Simulation summary

12-monolayer aluminum nitride film sandwiched between NbN and −1.5%-strained GaN with indium in channel plane 3 by LDA (remark: planes in order from the GaN) => smallest buckling of any nitride plane 0.56 Å
HfN on nitride planes Al·Al·Ga·Al·Ga·Al·Ga·Al·Ga·Al on GaN at −2% strain, In in channel plane 2 by LDA (remark: planes in order from the GaN) => smallest buckling of any nitride plane 0.58 Å, 2DEG depth z_2DEG 3.44 Å